1. CeLa2K3S6 (No. 12): r2SCAN+rVV10 electron density of states mass 1.5 m_e, effective density of conduction states at 300 K 4.6e+19 per cm³, distance to the next conduction band of its spin 0.04 eV, distance to the conduction bottom of the other spin 0.05 eV, hole density of states mass 19 m_e, effective density of valence states at 300 K 2.1e+21 per cm³